## Ti4O5 in No. 87, +2% uniaxial strain along [001]
PET-OMAD-S (machine-learned potential) results
energy relative to the unstrained cell: 5.154 meV/atom
uniaxial stress, positive in tension: 8.183 GPa

## GeSi2O6 in No. 21, -0.8% biaxial strain in the (001) plane
PET-OMAD-S (machine-learned potential) results
energy relative to the unstrained cell: 0.638 meV/atom
mean in-plane stress, positive in tension: -0.860 GPa

## β-tin monosulfide, +3% biaxial strain in the (001) plane, other dimensions held
DFT-PBEsol results
energy relative to the unstrained cell: 10.62 meV/atom
mean in-plane stress, positive in tension: 2.292 GPa

## C18H12Br4 in No. 2, -1.2% biaxial strain in the (001) plane
r2SCAN+D3(BJ) results
energy relative to the unstrained cell: 0.202 meV/atom
mean in-plane stress, positive in tension: -0.228 GPa

## InSbF6 in No. 12, +3% uniaxial strain along [100], other dimensions held
PET-MAD-S 1.6 (machine-learned potential) results
energy relative to the unstrained cell: 1.592 meV/atom
uniaxial stress, positive in tension: 0.958 GPa

## cubic CsPbCl3 in Pm-3m, -3% biaxial strain in the (001) plane, other dimensions held
DFT-PBEsol results
energy relative to the unstrained cell: 16.53 meV/atom
mean in-plane stress, positive in tension: -2.496 GPa

## aluminum titanate in No. 58, +3% biaxial strain in the (010) plane, other dimensions held
PET-MAD-S 1.6 (machine-learned potential) results
energy relative to the unstrained cell: 22.17 meV/atom
mean in-plane stress, positive in tension: 9.570 GPa

## Pb5S2SeTe2 in No. 107, +3% biaxial strain in the (110) plane, other dimensions held
MACE-MPA-0 (machine-learned potential) results
energy relative to the unstrained cell: 12.41 meV/atom
mean in-plane stress, positive in tension: 1.929 GPa

## C4Cl3CoO4Si in No. 146, -0.75% uniaxial strain along [11-20]
CHGNet 0.3.0+D3(BJ) (machine-learned potential) results
energy relative to the unstrained cell: -0.067 meV/atom
uniaxial stress, positive in tension: -0.009 GPa

## Cd3S2Te in Cm, +3% biaxial strain in the (001) plane
PET-OMat-S (machine-learned potential) results
energy relative to the unstrained cell: 13.05 meV/atom
mean in-plane stress, positive in tension: 2.307 GPa

## CdHgZn2Te4 in Pm, -2.4% biaxial strain in the (001) plane
Stillinger-Weber (force field) results
energy relative to the unstrained cell: 8.839 meV/atom
mean in-plane stress, positive in tension: -1.931 GPa

## Pb4SnSe2Te3 in No. 44, +4.5% biaxial strain in the (010) plane, other dimensions held
GFN1-xTB (tight binding) results
energy relative to the unstrained cell: 67.71 meV/atom
mean in-plane stress, positive in tension: 6.231 GPa